AM05 run on W2NiIr3Co2 (Pm) (remark: doubtful: it includes the strain energy of another functional's geometry) finished: energy of mixing from WIr2Co and WNi2Co in the Ama2 structure = 11.15 meV/atom